First-principles data

Eu3SnZnTe5 in R3m
functional: DFT (r2SCAN)
maximum local spin moment: 6.934 Bohr magnetons

CdCrF6 (cadmium chromium fluoride) in R-3
functional: DFT (LDA)
maximum local spin moment: 1.798 Bohr magnetons

BaMn2As2O in P4/mmm, spins up-up-down
functional: hybrid DFT (HSE06)
maximum local spin moment: 4.074 Bohr magnetons

RbCrI3 (rubidium chromium iodide) in C2/m, FM spin arrangement
functional: hybrid DFT (HSE06)
maximum local spin moment: 3.745 Bohr magnetons

HfZrVS6 (hafnium zirconium vanadium sulfide) in P3m1
functional: DFT-PBEsol
maximum local spin moment: 1.404 Bohr magnetons

Ti4CrN4 (titanium chromium nitride) in I4/m
functional: DFT-PBEsol
remark: doubtful: two programs disagree under PBEsol
maximum local spin moment: 0.400 Bohr magnetons

Co2Ga2Se5 (cobalt gallium selenide) in P-3m1
functional: HISS
maximum local spin moment: 1.456 Bohr magnetons

Mn4SnSb3 (manganese tin antimonide) in P-6m2, ferromagnetic alignment
functional: mBEEF
maximum local spin moment: 3.389 Bohr magnetons

Cr2AlInSe6 in Cm, spins alternating (001) planes
functional: r2SCAN+rVV10
maximum local spin moment: 3.165 Bohr magnetons
total energy with respect to the ferromagnetically initialized calculation: 5.29 meV per Cr atom

Ce2AgAuSi2 (cerium silver gold silicide) in P3m1
functional: PBEsol+SOC
maximum local spin moment: 0.672 Bohr magnetons
maximum magnitude of the site-projected orbital moment: 0.569 Bohr magnetons

VO2 (vanadium oxide) in I41/a, at the lattice parameters of NbO2
functional: BLYP
maximum local spin moment: 1.081 Bohr magnetons

VZr3Se5Te3 in P3m1, on the lattice of VPt3Se5Te3
functional: HSE03
maximum local spin moment: 1.931 Bohr magnetons